DFT results

crystal	symmetry	method	calculated band gap including spin-orbit coupling [eV]
BiCrTe2	R-3m	r2SCAN+rVV10	0.00
Y4Au10Cd3	Cmce	r²SCAN	0.00
HfAl4C4	P-3m1	HSE06	0.00
MnCoPt3	Cmcm	r²SCAN	0.00
NbNiRuIr	Pmmm	r²SCAN	0.00
CuCoIrO6	P-1	r2SCAN+U	0.00
SrPdZnSb2	P4/nmm	HSE06	0.00
Rb2UNpN4	P2/m	r²SCAN	0.00